Computed values

| crystal | symmetry | system | method | remark | energy relative to the P63mc (form 1) structure [meV/atom] |
|---|---|---|---|---|---|
| rock-salt SiC | - | - | PET-OMat-S (machine-learned potential) | - | 755.0 |
| wurtzite ZnS | P63mc | started as wurtzite | rev-vdW-DF2 | doubtful: it includes the strain energy of another functional's geometry | 3.20 |